According to HSE06, Al2BaSiSe6 (No. 1) (+1.2% isotropic strain within the (010) plane) has an a-axis length of 6.548 Å, a lattice parameter b of 6.537 Å, a c lattice constant of 6.818 Å, a crystallographic density D_x of 4.196 g/cm^3, a mean nearest-neighbour distance of 2.434 Å and a shortest Ba nearest-neighbour distance of 3.481 Å.

At the HSE06 level, In2AlMg (No. 119) shows a ΔE_f of 0.02 eV/atom.

At the MS2 level, Ni3Ca2 (No. 164) shows a density of states within about 0.2 eV of the Fermi energy of 0.766 states/eV per atom.

According to PET-OMAD-S (machine-learned potential), Ga3Cd (No. 123) has a bulk elastic modulus of 50 GPa.

At the DD-r2SCANH level, ZnMg3O4 (No. 47) (under an applied pressure of 8 GPa) shows a theoretical bandgap energy of 6.79 eV.

At the r2SCAN level, SnGaAlMgAs4 (No. 82) (under an applied pressure of 4 GPa) shows a volume of 23.7 Å³ per atom.

According to r2SCAN, AgNaY2S4 (No. 6) has a volume of 23.6 Å³ per atom.

At the HSE06+BSE level, HfCl4 (hafnium tetrachloride) (No. 141) shows an index of refraction at 589 nm (excitons included) of 2.342.

According to LC-ωPBE, Ga3In2As2Sb3 (No. 160) has a theoretical minimum direct energy gap of 3.977 eV.

At the PBEsol level, Pb2Ge3SeTe4 (No. 44) shows a lowest ω_opt(Γ) (< 0 if imaginary) of -68.87 1/cm.

According to r2SCAN, HfTlS2Cl (No. 11) (ε_[010] = -3%, uniaxial) has a static dielectric constant κ of 22.5.

According to MACE-MPA-0 (machine-learned potential), SnIn (No. 194) (remark: doubtful: it relaxed to a cell whose proportions differ from the given one's by over 8%) has a lowest ω_opt(Γ) (< 0 if imaginary) of 61.99 1/cm.